- VPd(001) (P4/nmm, tetragonal), slab thickness = 11.9 Å: GGA-PBEsol WF 4.94 eV
- LaRhPdIn2(100) (P4/nmm, tetragonal), slab thickness = 4.5 Å: GGA-PBEsol computed band-gap energy 0.00 eV
- CaPtH4(100) (Immm, orthorhombic), slab thickness = 3.9 Å: HSE06+BSE ground-state direct-exciton binding energy 1.533 eV, spectral position of the lowest-energy bright exciton 2.245 eV
- Sc4CuC2Sb (P-6m2, hexagonal), Ge-on-Sb substitution (Ge_Sb), site fraction 1/4: GGA-PBEsol N(E) within ~0.4 eV of EF 0.489 states/eV per atom
- SrIrCuO5 (C2/c), (110) surface, 10.1 Å film: r²SCAN net spin moment 0.12 μB per atom
- Ti2Au3 (P4/nmm, tetragonal): GGA-PBEsol bulk modulus K 171 GPa
- RuAl2 (Fddd, orthorhombic), Mo-on-Ru substitution (Mo_Ru), site fraction 1/8: r²SCAN unit-cell parameter a 4.717 Å, b-axis length 8.024 Å, cell parameter along the c axis 8.846 Å, average distance from the impurity site to the 10 nearest atoms 2.673 Å, change in cell volume per atom 1.495 %
- Hf5Ga2Sb (Fmmm, orthorhombic), neutral antisite Sb on the Ga sublattice (Sb_Ga), supercell of 32 atoms: r²SCAN N(E) within ~0.4 eV of EF 0.845 states/eV per atom
- CoNi2Se4(010) (C2/m, monoclinic), slab thickness = 9.0 Å: HSE WF 5.22 eV
- Ni2Cu4Al9 (P-3m1, trigonal), neutral Ni interstitial (Ni_i), supercell of 45 atoms: r²SCAN N(E) within ~0.4 eV of EF 0.219 states/eV per atom
- InGa4Al3N8 (Cm, monoclinic): HSE computed largest energy gap near the Fermi level 3.172 eV, computed gap between the highest occupied and lowest unoccupied levels 3.172 eV
- gamma′-Ni3Al (Pm-3m), Pb substituting for Ni, 8.33% Pb: GGA-PBEsol (remark: doubtful: the average over energy may be far from the value at the Fermi level itself, and can even change the other way) N(E) within ~0.4 eV of EF 0.669 states/eV per atom